Task: estimate the LAK result for Nb₃B₄ [Immm] (+1% biaxial strain in the (100) plane).
Answer: DOS within ~0.2 eV of EF 0.282 states/eV per atom